rev-vdW-DF2 run on the reaction Ti(CH3)2(NH3)Cp2* → Ti(CH3)(NH3)Cp2* + CH3* on N/Ti-terminated TiN(100) finished: Ti-C distance in the transition state (breaking bond) = 2.51 Å, magnitude of the transition state's imaginary frequency (rigid slab) = 365 cm-1, net Bader charge on the adsorbate in the transition state = -0.53 e, zero-point correction to the forward barrier = -0.06 eV
rev-vdW-DF2 run on reaction Ti(cyclo[CCHCHCHCH])(CH3)2(Cp)* → Ti(CH3)2(Cp)* + cyclo[CCHCHCHCH]* on Si/Ti-terminated C54-TiSi2(131) (axes a < b < c) finished: Ti-C distance in the transition state (breaking bond) = 3.23 Å, magnitude of the transition state's imaginary frequency (rigid slab) = 35 cm-1, net Bader charge on the adsorbate in the transition state = -0.71 e, zero-point correction to the forward barrier = -0.10 eV